First-principles data

## TlNb$_{2}$ (I4/mmm)
MACE-MPA-0 (machine-learned potential) results
ΔE$_{f}$: 0.2 eV/atom

## Al$_{2}$NiTi (Cmcm), lattice fixed to that of ScNiAl$_{2}$
r2SCAN results
mean nearest-neighbor separation: 2.477 Å
average distance from the Ti site to its 13 nearest neighbors: 2.979 Å

## RuAuZnSn (F-43m)
HSE06 results
remark: doubtful: the cell is unstable against strain in DFT
elastic modulus C$_{11}$: 77.22 GPa
elastic modulus C$_{12}$: 192.3 GPa
elastic modulus C$_{44}$: 47.24 GPa

## InPdRhY (F$\bar{4}$3m)
PBEsol results
ΔE$_{f}$: -0.7 eV/atom

## NbTaCTe$_{2}$ (C2/m)
rVV10 results
volume per atom: 21 A^3/atom

## CdBe3Te4 (Pmm2)
GW (G0W0@HSE06) results
calculated energy band gap: 2.8 eV

## Cu₄SSeTe₂ (P3m1, no. 156)
PBEsol+D3(BJ) results
calculated energy band gap: 0.0 eV

## EuMoCoP2 (I-4m2)
r2SCAN results
remark: doubtful: it relaxed to a cell whose proportions differ from the given one's by over 8%
density of states within about 0.2 eV of the Fermi energy: 0.921 states/eV per atom
degree of spin polarisation around E$_{F}$: 49.80 %
G$_{Hill}$: 30.36 GPa
aggregate Young's modulus Y (VRH): 80.60 GPa
elastic modulus C$_{11}$: 169.2 GPa
elastic modulus C$_{12}$: 67.77 GPa

## ZnTiSc$_{2}$ (P4/mmm)
HISS results
density of states within about 0.2 eV of the Fermi energy: 0.513 states/eV per atom
mean magnitude of the group velocity on the Fermi surface: 3.645 10⁵ m/s

## PdZrGeSi (Pmn2$_{1}$)
PBEsol results
volume per atom: 16 A^3/atom

## Cd$_{6}$Te$_{5}$S (I222)
PET-OMat-S (machine-learned potential) results
ΔE$_{f}$: -0.4 eV/atom

## Cu$_{3}$NaSe$_{2}$ (P$\bar{3}$m1)
PET-OMAD-S (machine-learned potential) results
ΔE$_{f}$: -0.3 eV/atom

## Cd$_{2}$HgSTe$_{2}$ (C2)
r2SCAN results
transverse sound velocity v$_{t}$ of the polycrystalline aggregate: 1.601 km s⁻¹
Debye temperature Θ$_{D}$ from the average sound velocity: 174.4 K

## SnInCu (P4$_{2}$/mmc)
r2SCAN results
density of states within about 0.4 eV of the Fermi energy: 0.317 states/eV per atom

## Mg$_{2}$Ca$_{4}$Sb$_{3}$As (Cm), lattice fixed to that of Sr$_{4}$Mg$_{2}$Sb$_{3}$As
r2SCAN results
lowest optical-branch frequency at the BZ center (negative for an imaginary mode): 61.32 cm⁻¹
relative permittivity ε$_{r}$ (electronic contribution, averaged over directions): 8.514
long-wavelength refractive index n$_{∞}$ averaged over polarisation directions: 2.918

## As4Se7 (P-1)
r²SCAN+D3(BJ) results
D$_{calc}$: 4.874 g/cm^3
mean nearest-neighbor separation: 2.437 Å
lattice parameter a: 7.854 Å
cell parameter along the b axis: 9.089 Å
c-axis length: 9.126 Å
mean first-shell distance ⟨R⟩ for the Se site: 2.518 Å